Fe₅Ni in Cmmm, +1.5% equibiaxial strain in (001) by PET-OMat-S (machine-learned potential) → E_strained − E_unstrained 4.553 meV per atom, mean in-plane normal stress in the tension-positive convention 4.094 GPa
Mg₂CdZn₅Te₈ in R3m by PET-OMat-S (machine-learned potential) → lowest optical phonon frequency at Γ (imaginary shown as negative) 16.49 cm-1